Q: What does PBEsol give for ScTlTe2 [I4/mcm]?
A: The a-axis length is 8.336 Å, the cell parameter along the c axis is 7.306 Å, the crystallographic density Dx is 6.601 g/cm3 and the average nearest-neighbor distance is 2.988 Å.

Q: What does PBE give for MgZnO2 [Cm]?
A: The conduction-band effective mass is 0.27 m_e.

Task: estimate the SevenNet-l3i5 (machine-learned potential) result for Dy2CF2 [P-3m1].
Answer: frequency of the lowest Γ-point optical mode (negative values denote imaginary frequencies) 91.51 cm^-1

Task: estimate the HSE06 result for TiSiO4 [P2].
Answer: calculated direct gap Eg,dir 5.297 eV

Task: estimate the LDA result for BaFCl [F-43m] (at 2 GPa).
Answer: calculated electronic band gap 5.9 eV

Q: What does PBEsol give for TiCrO2 [P-3m1]?
A: The net magnetic moment μ is 1.0 μB/atom.

Q: What does PBE+D3(BJ) give for BiPTe [P3m1]?
A: The crystallographic density Dx is 7.578 g/cm3, the average nearest-neighbor distance is 2.824 Å, the a-axis length is 4.081 Å, the cell parameter along the c axis is 16.75 Å and the average distance from the P site to its first coordination shell is 2.779 Å.

Task: estimate the PBE result for α-Ga (uniaxially strained by +2.4% along [010]).
Answer: electronic density of states near the Fermi level (within about 0.2 eV) 0.204 states/eV per atom